Nb2CuC MAX phase, (11-20) facet, 7.8 Å film / N12 / work function: 2.97 eV